DFT results

PBEsol on HSE06 bands + spin-orbit coupling run on α-AlF₃ in R-3c, holes (remark: At their thermal speed the carriers would travel less than 0.5 nm between collisions, so transport in bands, which the calculation assumes, doesn't hold) finished: maximum phonon energy = 101 meV
PBEsol on HSE06 bands run on hexagonal BN, CB electrons (remark: The power factor isn't converged with the carriers' mesh of wavevectors) finished: maximum phonon energy = 203 meV
r2SCAN meta-GGA run on C14 Ir₂Mg finished: maximum phonon energy = 34 meV
PBEsol + spin-orbit coupling run on MoTaN in P4/nmm finished: maximum phonon energy = 77 meV